Computed values

compound & space group & theory & computed band-gap energy [eV] & experiment \\
\hline
trigonal HfK$_{2}$Se$_{3}$ & P$\bar{3}$1m, #162 & HSE06 hybrid DFT & 2.75 & - \\
HfZrS6 & Pm & HSE06+D3 & 1.86 & - \\
rhombohedral Tl$_{2}$(C$_{3}$H$_{6}$)(B$_{12}$H$_{12}$) & R3, #146 & r2SCAN+rVV10 & 4.99 & - \\
hexagonal Ba$_{2}$IN & P6$_{3}$/mmc, #194 & r2SCAN+rVV10 & 1.62 & - \\
orthorhombic BrCl$_{2}$CsLi$_{2}$ & Immm, #71 & HSE06 hybrid DFT & 6.37 & - \\
tetragonal yttrium oxyiodide & P4/nmm, #129 & DD-r2SCANH with spin-orbit coupling & 5.02 & - \\
orthorhombic BiCsF$_{6}$K$_{2}$ & Cmmm, #65 & HSE06 hybrid DFT & 6.01 & - \\
rhombohedral ClF$_{2}$Li & R$\bar{3}$m, #166 & DD-r2SCANH & 5.64 & - \\
Li2WO4-IV & C2/c & HSE06 hybrid DFT & 5.25 & Li2WO4 (R-3): optical gap = 4.1 eV (direct allowed Tauc fit, UV-Vis Kubelka-Munk Tauc plot) \\
tetragonal ordered Rb$_{0.5}$Li$_{0.5}$Cl & P4/nmm & HSE06 hybrid DFT & 6.37 & - \\
orthorhombic ammonia borane & Pmn2$_{1}$, #31 & r2SCAN+rVV10 & 6.44 & - \\
rhombohedral CoNi$_{3}$O$_{4}$ & R$\bar{3}$m, #166 & r2SCAN+U & 2.85 & - \\
PbSe & Cmcm & HSE06 hybrid DFT & 1.40 & PbSe (cubic, Fm-3m): band gap = 0.28 eV \\
orthorhombic sodium dithiophosphate & Cmc2$_{1}$, #36 & HSE06 hybrid DFT & 4.08 & - \\
monoclinic AgBrSb$_{2}$Se$_{3}$ & P2$_{1}$/m, #11 & r2SCAN+rVV10 & 0.64 & - \\
orthorhombic LaRbSe$_{3}$ & Pmmn, #59 & HSE06 hybrid DFT & 2.10 & - \\